Calculated properties

[PBEsol] HfCa3Sr3O8 (C2/m, #12), -1% uniaxial strain along [001]: average volume per atom = 15.6 Å³/atom